Relaxed structures from a DFT study of the aqueous equilibrium [Cu(C3H4N2)2(H2O)4]²⁺ ⇌ [Cu(C3H4N2)2(OH)(H2O)2]⁺ + H2O + H⁺; ligand, in any protonation state: pyrazole

They can include metastable forms and fragments. Learned potentials proposed many of the starting structures.

A dissolved species (6 C, 1 Cu, 13 H, 4 N and 3 O atoms, charge +1, doublet), relaxed in B3LYP-D4 in a continuum of water:
27
pbc="F F F"
Cu 0.152 -1.025 0.694
C -0.881 0.005 -3.165
C -2.188 -0.089 -2.696
C -2.062 -0.498 -1.356
N -0.769 -0.642 -1.041
N -0.07 -0.333 -2.144
H -0.476 0.28 -4.136
H -3.103 0.11 -3.247
H -2.831 -0.689 -0.61
C 0.666 2.627 2.524
C 0.064 3.166 1.39
C -0.235 2.058 0.576
N 0.159 0.931 1.181
N 0.701 1.292 2.353
H 1.064 3.09 3.425
H -0.131 4.215 1.181
H -0.713 2.022 -0.4
O 2.203 -0.948 -0.593
O -0.063 -3.061 0.303
O 0.839 -1.392 2.438
H 1.198 -2.29 2.485
H -0.797 -3.259 -0.302
H 2.664 -1.8 -0.625
H 0.951 -0.388 -2.104
H 1.055 0.54 2.952
H 2.837 -0.336 -0.186
H -0.236 -3.586 1.103

A dissolved species (6 C, 1 Cu, 11 H, 4 N and 2 O atoms, charge +1, doublet), relaxed in B3LYP-D4 in a continuum of water:
24
pbc="F F F"
Cu 0.186 -1.278 -0.386
C 1.759 1.663 -2.776
C 1.371 2.542 -1.767
C 0.765 1.732 -0.792
N 0.788 0.452 -1.188
N 1.391 0.429 -2.386
H 2.262 1.825 -3.727
H 1.508 3.62 -1.743
H 0.318 2.007 0.16
C -1.273 0.426 3.098
C -2.279 0.878 2.252
C -1.947 0.363 0.987
N -0.818 -0.354 1.064
N -0.424 -0.305 2.349
H -1.101 0.566 4.164
H -3.135 1.495 2.514
H -2.457 0.477 0.032
O 0.866 -2.152 -1.919
O 0.048 -3.008 0.72
H 1.505 -0.484 -2.837
H 0.422 -0.785 2.65
H 0.794 -3.115 -1.867
H -0.815 -3.161 1.141
H 0.265 -3.835 0.257

A dissolved species (6 C, 1 Cu, 13 H, 4 N and 3 O atoms, charge +1, doublet), relaxed in B3LYP-D4 in a continuum of water:
27
pbc="F F F"
Cu 0.269 -1.1 -0.254
C -0.52 2.413 -2.233
C 0.864 2.518 -2.329
C 1.359 1.338 -1.745
N 0.342 0.575 -1.331
N -0.786 1.239 -1.628
H -1.323 3.075 -2.55
H 1.436 3.335 -2.764
H 2.386 1.008 -1.601
C 0.416 -0.138 3.636
C 0.439 1.204 3.214
C 0.413 1.123 1.819
N 0.378 -0.18 1.467
N 0.378 -0.956 2.574
H 0.426 -0.545 4.648
H 0.47 2.101 3.829
H 0.42 1.911 1.068
O 0.558 -2.219 -1.939
O 0.422 -2.825 0.82
O -2.073 -1.054 -0.493
H -2.537 -1.071 0.359
H 0.157 -1.856 -2.747
H -0.353 -3.404 0.729
H -1.684 0.811 -1.393
H 0.376 -2.407 1.744
H -2.486 -1.757 -1.02
H 0.253 -3.14 -1.88

A dissolved species (6 C, 1 Cu, 11 H, 4 N and 2 O atoms, charge +1, doublet), relaxed in B3LYP-D4 in a continuum of water:
24
pbc="F F F"
Cu -0.168 1.24 0.305
C -0.369 -1.106 -3.084
C 0.983 -0.792 -3.174
C 1.228 0.069 -2.091
N 0.099 0.264 -1.398
N -0.856 -0.456 -2.009
H -1.013 -1.732 -3.699
H 1.693 -1.139 -3.92
H 2.153 0.551 -1.778
C -0.336 -1.379 3.316
C -0.075 -2.371 2.35
C 0.023 -1.665 1.151
N -0.17 -0.352 1.413
N -0.389 -0.172 2.736
H -0.484 -1.483 4.391
H 0.029 -3.443 2.501
H 0.221 -2.017 0.141
O -0.164 2.997 -0.682
O -0.588 2.263 1.989
H -1.811 -0.462 -1.653
H 0.123 3.776 -0.176
H 0.325 3.019 -1.521
H -0.543 1.486 2.644
H 0.091 2.907 2.25

A dissolved species with 12 outer waters (6 C, 1 Cu, 37 H, 4 N and 15 O atoms, charge +1, doublet), relaxed in B3LYP-D4 in a continuum of water:
63
pbc="F F F"
Cu -1.494 0.031 0.27
C -3.043 2.382 -2.792
C -4.119 1.505 -2.696
C -3.767 0.623 -1.661
N -2.562 0.946 -1.168
N -2.138 2.013 -1.867
H -2.857 3.233 -3.444
H -5.03 1.504 -3.289
H -4.315 -0.222 -1.253
C 0.369 3.29 2.073
C -0.87 3.899 1.894
C -1.653 2.931 1.239
N -0.935 1.819 1.036
N 0.284 2.055 1.544
H 1.291 3.639 2.532
H -1.165 4.9 2.195
H -2.686 2.985 0.905
O 0.301 -0.389 -1.251
O -2.417 -1.719 -0.29
O -0.688 -0.839 1.797
H -0.851 -1.798 1.775
H -2.191 -1.87 -1.239
H 0.936 -1.051 -0.886
H -1.241 2.499 -1.661
H 0.989 1.309 1.57
H 0.866 0.379 -1.496
H -2.046 -2.495 0.209
O 4.493 -1.108 -1.25
H 5.314 -1.525 -0.949
H 4.362 -0.334 -0.656
O -0.956 0.309 4.162
H -1.244 1.22 3.999
H -0.92 -0.122 3.254
O -0.386 -4.384 -2.932
H -0.719 -3.456 -2.988
H 0.263 -4.464 -3.647
O 0.145 3.596 -1.609
H 0.912 2.974 -1.593
H 0.185 4.077 -0.769
O 0.739 -4.492 -0.4
H 1.317 -3.695 -0.342
H 0.374 -4.475 -1.317
O 1.858 -0.417 1.97
H 1.992 -0.288 2.937
H 0.867 -0.635 1.884
O 3.61 0.936 0.384
H 2.986 0.475 1.002
H 4.099 1.579 0.918
O 2.062 1.681 -1.707
H 2.605 1.655 -2.508
H 2.678 1.494 -0.953
O 1.739 0.213 4.675
H 1.898 -0.468 5.346
H 0.752 0.264 4.584
O 2.159 -2.148 -0.186
H 2.192 -1.706 0.689
H 3.014 -1.912 -0.617
O -1.347 -1.822 -2.81
H -1.769 -1.33 -3.53
H -0.678 -1.209 -2.406
O -1.253 -3.635 1.18
H -1.777 -4.375 1.52
H -0.531 -4.033 0.617

A dissolved species with 12 outer waters (6 C, 1 Cu, 37 H, 4 N and 15 O atoms, charge +1, doublet), relaxed in B3LYP-D4 in a continuum of water:
63
pbc="F F F"
Cu 1.575 0.038 0.516
C 1.559 3.485 -1.82
C 2.928 3.229 -1.883
C 3.094 2.015 -1.189
N 1.91 1.577 -0.746
N 0.993 2.477 -1.134
H 0.957 4.302 -2.213
H 3.696 3.839 -2.352
H 4.001 1.447 -0.991
C 1.029 1.715 4.162
C 1.187 2.948 3.506
C 1.399 2.593 2.168
N 1.352 1.25 2.06
N 1.125 0.704 3.281
H 0.837 1.512 5.216
H 1.172 3.947 3.935
H 1.584 3.227 1.305
O 2.024 -1.223 -0.995
O 2.01 -1.414 1.895
O -0.644 -0.532 0.324
H -1.01 -0.633 1.23
H 1.629 -0.859 -1.832
H 1.482 -2.265 1.854
H -0.007 2.348 -0.869
H 1.726 -0.951 2.721
H -1.003 -1.276 -0.224
H 1.626 -2.128 -0.915
O -3.388 -3.768 0.524
H -4.27 -3.369 0.573
H -2.936 -3.501 1.362
O 0.728 -3.609 -0.943
H 0.956 -4.314 -1.567
H -0.183 -3.294 -1.185
O -2.033 2.356 2.395
H -1.206 2.723 2.756
H -2.738 2.891 2.792
O -1.618 1.112 -3.122
H -1.736 1.475 -2.223
H -0.728 0.688 -3.109
O -1.907 -3.049 2.711
H -2.147 -3.438 3.566
H -1.844 -2.075 2.865
O 0.803 -0.281 -3.221
H 1.412 0.293 -3.752
H 0.6 -1.035 -3.794
O -1.603 1.868 -0.357
H -1.313 0.944 -0.132
H -1.852 2.241 0.515
O -1.46 -0.375 2.966
H -1.879 0.502 2.832
H -0.528 -0.151 3.206
O -2.931 -1.278 -3.304
H -2.545 -0.366 -3.246
H -3.881 -1.163 -3.154
O -1.687 -2.516 -1.207
H -2.165 -2.113 -1.975
H -2.367 -2.972 -0.651
O 0.657 -3.7 1.803
H -0.264 -3.52 2.099
H 0.612 -3.81 0.826
O 2.489 1.358 -4.59
H 2.677 2.059 -3.942
H 2.047 1.814 -5.324

A dissolved species with 12 outer waters (6 C, 1 Cu, 39 H, 4 N and 16 O atoms, charge +1, doublet), relaxed in B3LYP-D4 in a continuum of water:
66
pbc="F F F"
Cu -0.018 0.18 0.526
C -0.286 1.851 -3.226
C -1.655 1.639 -3.086
C -1.803 1.081 -1.803
N -0.607 0.963 -1.219
N 0.302 1.432 -2.089
H 0.303 2.268 -4.04
H -2.437 1.86 -3.808
H -2.702 0.759 -1.284
C -0.742 3.389 3.071
C -0.436 4.158 1.951
C -0.117 3.221 0.95
N -0.215 1.979 1.436
N -0.593 2.098 2.72
H -1.049 3.664 4.078
H -0.455 5.242 1.865
H 0.177 3.388 -0.083
O 2.883 1.255 -1.069
O 0.332 -1.556 -0.533
O 0.977 -0.577 2.025
H 1.762 -0.005 2.126
H -0.364 -1.8 -1.206
H 3.005 0.299 -1.274
H 1.305 1.447 -1.806
H -0.746 1.254 3.296
H 2.949 1.31 -0.088
H 0.5 -2.326 0.056
O -2.086 -0.474 1.311
H -2.508 -1.213 0.798
H -1.94 -0.777 2.227
O -3.34 -2.213 -0.327
H -2.748 -2.262 -1.108
H -4.033 -1.553 -0.563
O 3.911 -3.099 0.258
H 3.07 -3.134 0.779
H 4.558 -2.686 0.851
O -0.005 -3.94 -3.812
H 0.889 -3.531 -3.94
H -0.315 -4.163 -4.703
O 2.474 -2.808 -4.023
H 2.647 -2.294 -3.192
H 2.546 -2.16 -4.74
O -0.867 -0.511 3.838
H -0.645 -0.869 4.709
H -0.048 -0.622 3.253
O 3.154 1.262 1.726
H 4.061 1.001 1.944
H 3.025 2.137 2.169
O 2.839 -1.451 -1.679
H 3.337 -2.012 -1.035
H 1.918 -1.469 -1.329
O 1.455 -3.036 1.448
H 1.317 -2.084 1.788
H 1.12 -3.632 2.134
O -1.457 -2.161 -2.417
H -0.982 -2.824 -2.99
H -1.588 -1.376 -2.972
O -5.177 -0.166 -0.778
H -4.817 0.493 -0.136
H -6.073 -0.363 -0.464
O -3.878 1.551 0.976
H -3.196 0.867 1.191
H -4.348 1.708 1.808
O 2.778 3.715 2.915
H 1.875 4.015 2.717
H 2.807 3.657 3.883
